Q: What does transition-state theory on rev-vdW-DF2//r²SCAN+rVV10 (no better than guessing on published processes) give for the initial uptake of bis(acetylacetonato)dicarbonylruthenium with no inhibitor on clean Co(0001) surface versus an a-SiO2 surface with 4.1 OH groups per nm² (precursor at 10 Pa) (remark: this method missed its lab check on sticking probabilities; first steps on ideal surfaces, not a film's selectivity; one patch of a glass that a learned potential made; the limits are for a further step that takes 1 s or no time; the slab has a lower form; this approach missed its lab check on selectivity; uptake on Co(0001) may be too high; uptake on SiO2 is rough)?
A: The lower bound on the base-10 logarithm of the uptake rate on Co(0001) relative to SiO2 at 150 °C is 6.8 and the upper bound of log_10(r_Co(0001)/r_SiO2), r = uptake rate, at 150 °C is 12.8.